Computed values

formula & space group & functional & result \\
\hline
MgHf4Pd15 & P4/mmm & r²SCAN & ⟨q_Bader⟩(Mg) 1.60 e; ⟨q_Bader⟩(Hf) 1.84 e; ⟨q_Bader⟩(Pd) -0.60 e \\
La₂AgInS₅ & Cmc2₁, no. 36 & r2SCAN+SOC & valence-band spin splitting Δv 0.00 meV; energy separation of the spin-split conduction bands 0.00 meV \\
YCuSnTe₂Se & Cmcm, no. 63 & r2SCAN+rVV10 & calculated direct gap Eg,dir with spin-orbit coupling included 1.25 eV \\
CaRuIrP2 & P3221 & r²SCAN & Ir–P nearest-neighbor distance 2.26 angstrom; Ru–P nearest-neighbor distance 2.32 angstrom; Ca–P nearest-neighbor distance 2.95 angstrom \\
Heusler YbAu₂In & - & r²SCAN & bulk modulus K 85 GPa \\
SrZnAl & Pnma & r²SCAN & electric field gradient Vzz at Sr 3.49 ×10²¹ V/m²; η of the EFG at Sr 0.22; magnitude of CQ(Sr) 25.7 MHz; highest-frequency Sr NQR line 4.27 MHz; electric field gradient Vzz at Zn 2.14 ×10²¹ V/m²; η of the EFG at Zn 0.66 \\
ScHfAu₂Ga₂ & P6̄m2, no. 187 & r²SCAN & resistivity–mean free path product along the worst axis 25.3 ×10⁻¹⁶ Ω m² \\
Co₃Zn₂ & R3̄m, no. 166 & r²SCAN & ε1 at 633 nm -6.1; imaginary part of the relative permittivity at 633 nm 27 \\
Sr₃Mn₂O₅Cl₂ & I4/mmm, no. 139 & r2SCAN+U & Mn–O nearest-neighbor distance 1.92 angstrom; Sr–O nearest-neighbor distance 2.53 angstrom; Mn–Cl nearest-neighbor distance 2.93 angstrom \\
C₆H₅N₂O₆Rb & P2₁/c, no. 14 & r2SCAN+rVV10 & electron density-of-states effective mass 9.9 m_e; effective density of states in the conduction band at room temperature 7.8e+20 cm^-3; energy difference between the first and second conduction bands 0.00 eV; hole effective mass 27 m_e; mdh* 20 m_e; effective density of states at the valence band edge at room temperature 2.2e+21 cm^-3 \\
Cs₃AsO₃ & P2₁3, no. 198 & r2SCAN+rVV10 & As–O nearest-neighbor distance 1.76 angstrom; Cs–O nearest-neighbor distance 2.86 angstrom \\
NiPdPtAl & Pmmm, no. 47 & r²SCAN & hyperbolic bandwidth 0.00 eV; avg. Im ε_inter for λ from 800 to 2500 nm 36 \\
Ba2Ag3SnSb4 & P-4m2 & r2SCAN+rVV10 & Ba 5d PDOS at EF (states/eV/Ba atom) 0.12; Ag 4d PDOS at EF (states/eV/Ag atom) 0.040; Sn 5s PDOS at EF (states/eV/Sn atom) 0.095; Sn 5p PDOS at EF (states/eV/Sn atom) 0.23; Sb 5s PDOS at EF (states/eV/Sb atom) 0.033; Sb 5p PDOS at EF (states/eV/Sb atom) 0.26 \\
NaTl₂CuF₈ & P1̄, no. 2 & r²SCAN & magnetic moment per atom 0.00 μB per atom \\
Na₂LiHgCl₅ & Cmc2₁, no. 36 & r2SCAN+rVV10 & electric field gradient Vzz at Li 0.074 ×10²¹ V/m²; η of the EFG at Li 0.93; magnitude of CQ(Li) 0.072 MHz; highest-frequency Li NQR line 0.041 MHz \\
ZrTiGa2 & P4/mmm & r²SCAN & electric field gradient Vzz at Zr 1.69 ×10²¹ V/m²; η of the EFG at Zr 0.27; magnitude of CQ(Zr) 7.20 MHz; highest-frequency Zr NQR line 2.13 MHz; electric field gradient Vzz at Ti 2.16 ×10²¹ V/m²; η of the EFG at Ti 0.25 \\